CrCdSTe [P3m1, No. 156]
functional: PBEsol
cell volume per atom: 21.1 Å^3/atom

ordered Sn0.375Si0.625 [P-43m, No. 215]
functional: r2SCAN
cell volume per atom: 25.2 Å^3/atom

YSc4N5 [R-3m, No. 166], -1% uniaxial strain parallel to [0001]
functional: PBEsol
cell volume per atom: 11.7 Å^3/atom

HfZrGe2O8 [Pm]
functional: PBE
cell volume per atom: 11.9 Å^3/atom